Formula & Space group & Case & Theory & Result \\
\hline
BaSi4O9 & C2, #5 & - & HISS & electron effective mass m* 0.78 m0 \\
Rh3Mn2In & P4/mmm, #123 & ε = +1.6% along [001], all other strain components zero & LDA (VWN) & DOS within ~0.2 eV of E_F 0.652 states/eV per atom; spin polarisation in the vicinity of the Fermi level 74.65 %; maximum spin magnetic moment on a single atom 3.374 μ_B \\
MgIrRhAl & F-43m & +1% biaxial strain in the (001) plane & PET-OMat-S (machine-learned potential) & ΔE vs. the undeformed cell 2.647 meV atom⁻¹; half-trace of the in-plane stress tensor (compression negative) 3.005 GPa \\
Mo2Ru7Co3 & Pm & - & r2SCAN & lattice parameter a 4.616 Å; lattice parameter b 2.699 Å; c-axis length 12.65 Å; theoretical density 11.34 g/cm³; average nearest-neighbour interatomic distance 2.586 Å; interaxial angle β in the conventional cell 90.20 ° \\